formula; symmetry; case; functional; remark; result
SrHg₄Ge₃; P4/mmm, No. 123; -; DFT (PBEsol); -; "C33 76.96 GPa; C44 15.85 GPa; Poisson's ratio (Hill) 0.421"
C₂As₂F₁₂N₂Te₄; P2₁/c, No. 14; at 4 GPa; r2SCAN+D3(BJ); -; calculated Eg^dir 1.511 eV
CdZn3Te4; P-4m2; -; MACE-MPA-0 (machine-learned potential); -; volume per atom 31.5 Å³ per atom
CoNiGe₂Si₂; R3m, No. 160; at 2.5 GPa; r2SCAN meta-GGA; -; "cell parameter a 3.845 Å; unit cell dimension c 19.02 Å; calculated density 6.528 g/cm³; mean nearest-neighbor separation 2.304 Å; minimum first-shell distance around Si 2.241 Å; distance from Si to its farthest first-shell neighbor 2.362 Å"
HfZr₇C₄P; R3m, No. 160; -; r2SCAN meta-GGA; -; "C33 210.6 GPa; C44 68.24 GPa; Poisson's ratio (Hill) 0.232; longitudinal sound speed in the polycrystalline material 6.220 km s⁻¹; polycrystalline transverse sound velocity 3.672 km s⁻¹; Debye temperature from elastic wave velocities 468.9 K"
BaRhO₆I; P312, No. 149; at 15 GPa; r2SCAN meta-GGA; doubtful: two programs disagree under PBEsol; calculated Eg^dir 2.530 eV
FeCoSi; P6₃/mmc, No. 194; at the lattice parameters of FeCoGa; EV93; -; "N(E) within ~0.2 eV of EF 1.003 states/eV per atom; spin polarization near EF -46.70 %; maximum atom-resolved spin moment 2.495 Bohr magnetons"
ZrTlAl₂; P4/mmm, No. 123; -; DFT-LDA; -; ΔHf -0.23 eV atom⁻¹
FePSe; Immm, No. 71; at the lattice parameters of TiPSe; HSE06 hybrid DFT; -; maximum atom-resolved spin moment 3.217 Bohr magnetons
Pb₃MgS₄; P4/mmm, No. 123; -; r2SCAN meta-GGA; -; "calculated density 6.467 g/cm³; mean nearest-neighbor separation 2.737 Å; cell parameter a 4.140 Å; unit cell dimension c 11.60 Å; average nearest-neighbor distance at the 6-coordinate Mg site 2.812 Å"
Cu7Sn; Fm-3m; -; rSCAN; -; volume per atom 12.8 Å³ per atom
CrTa₄NbB₆; P2/m, No. 10; -; HSE12s; -; volume per atom 11.4 Å³ per atom
C₂₀H₁₆Br₄FeS₈Se₈; P-1, No. 2; ε_[010] = +0.5%, uniaxial; HSE06+D3(BJ); -; maximum atom-resolved spin moment 4.026 Bohr magnetons
Zr₂CrMnFe₂; Cmcm, No. 63; -; DFT (PBEsol); -; "N(E) within ~0.4 eV of EF 1.162 states/eV per atom; spin polarization near EF -4.01 %; G_VRH 62.11 GPa; polycrystalline Young's modulus (Hill) 167.0 GPa; maximum atom-resolved spin moment 1.363 Bohr magnetons; Poisson's ratio (Hill) 0.344"
C₂Cl₄N₃P; Cmcm, No. 63; -; optB86b-vdW; -; calculated E_gap 3.72 eV
HgTe (mercury(II) telluride); P6₃/mmc, No. 194; -; HISS; doubtful: it relaxed to a cell whose proportions differ from the given one's by over 8%; N(E) within ~0.2 eV of EF 0.087 states/eV per atom